{"compound": "Al3Zr", "space_group": "I4/mmm", "system": "stoichiometric crystal, D023 structure", "method": "RPBE + transition-state theory with r2SCAN vibrations", "remark": "the same calculation in r2SCAN missed its lab check on diffusion in compounds; a lower path may exist", "activation energy for net-transport (non-tracer) diffusion of Zr in the basal plane at 300 °C [eV]": 3.89, "common logarithm of the basal-plane net-transport diffusivity (not the tracer value) of zirconium in cm²/s at 100 °C": -53.5, "common logarithm of the basal-plane net-transport diffusivity (not the tracer value) of zirconium in cm²/s at 300 °C": -35.2, "common logarithm of the basal-plane net-transport diffusivity (not the tracer value) of zirconium in cm²/s at 400 °C": -30.1}
{"compound": "ZrSi2", "space_group": "Cmcm", "system": "stoichiometric compound", "method": "RPBE + transition-state theory with r2SCAN vibrations", "remark": "the same calculation in r2SCAN missed its lab check on diffusion in compounds; a lower path may exist", "diffusion activation energy Q of Zr in the c direction at 300 °C (net atomic transport, not tracer) [eV]": 4.33, "log10 of the mass-transport (non-tracer) diffusion coefficient of Zr along the c axis in cm²/s at 100 °C": -57.8, "log10 of the mass-transport (non-tracer) diffusion coefficient of Zr along the c axis in cm²/s at 300 °C": -37.4, "log10 of the mass-transport (non-tracer) diffusion coefficient of Zr along the c axis in cm²/s at 400 °C": -31.8}